DFT results

Rh(CH2CHCH2)(CO)2 on CH2CHCH2/Rh(111) at a precoverage of 2.0 CH2CHCH2/nm², simulation cell of 1.01 nm² in the surface plane | r²SCAN+rVV10//rev-vdW-DF2 (remark: the same calculation in rev-vdW-DF2 missed its lab check on clean surfaces; the slab's lower magnetic state isn't used) | surface binding energy of the adsorbate, Eb (negative if bound): -3.72 eV | weakening of adsorption relative to the clean surface (positive if weaker): 0.06 eV
Si2Cl6 adsorbed on a CoSi2(111) slab, Si-terminated and precovered with 2.7 EtCp per nm², simulation cell of 1.49 nm² in the surface plane | RPBE//rev-vdW-DF2 (remark: the same calculation in rev-vdW-DF2 missed its lab check on clean surfaces) | surface binding energy of the adsorbate, Eb (negative if bound): 0.37 eV
RuCp2 adsorbed on Ge(111), with one Cl on each top Ge atom, coverage 0.80 per nm², intact | RPBE-D3//r²SCAN+rVV10 (remark: not checked against measurements; the gap nearly closes, so it's sensitive to the cell and method) | adsorption energy, negative when adsorption is favourable: -0.47 eV
RuCl2(CO)3 adsorbed on Ru(0001) already carrying 23.9 B adatoms per square nanometre, simulation cell of 1.59 nm² in the surface plane | rev-vdW-DF2 (remark: this method missed its lab check on clean surfaces; an adsorbed state may be short-lived; the search may have missed a lower arrangement of the layer) | surface binding energy of the adsorbate, Eb (negative if bound): -2.79 eV
Ni(Me-amd)2 adsorbed on Ni/Si-terminated NiSi(111) precovered with 1.3 Me-amd per nm², 1.54 nm² cell, Me-amd: N,N'-dimethylacetamidinate | r²SCAN+rVV10//rev-vdW-DF2 (remark: the same calculation in rev-vdW-DF2 missed its lab check on clean surfaces) | surface binding energy of the adsorbate, Eb (negative if bound): -4.61 eV | weakening of adsorption relative to the clean surface (positive if weaker): 0.73 eV
Mo((CH3)3CN)2(N(CH3)2)2 adsorbed on Si-terminated tetragonal MoSi2(112) precovered with 4.8 CH3 per nm², simulation cell of 1.65 nm² in the surface plane | r²SCAN+rVV10//rev-vdW-DF2 (remark: the same calculation in rev-vdW-DF2 missed its lab check on clean surfaces) | surface binding energy of the adsorbate, Eb (negative if bound): -0.66 eV
NH3* on Mo(110) at an acac precoverage of 2.3 nm⁻², 1.75 nm² cell, acac: acetylacetonate | rev-vdW-DF2 (remark: this method missed its lab check on clean surfaces; the layer has a lower arrangement that the search missed) | surface binding energy of the adsorbate, Eb (negative if bound): -1.06 eV
H2 adsorbed on the N(CH3)2-precovered Al-terminated Al3Ti(110) surface (3.6 N(CH3)2/nm²), simulation cell of 1.4 nm² in the surface plane | optB88-vdW//rev-vdW-DF2 (remark: the same calculation in rev-vdW-DF2 missed its lab check on clean surfaces) | surface binding energy of the adsorbate, Eb (negative if bound): -0.10 eV | weakening of adsorption relative to the clean surface (positive if weaker): -0.03 eV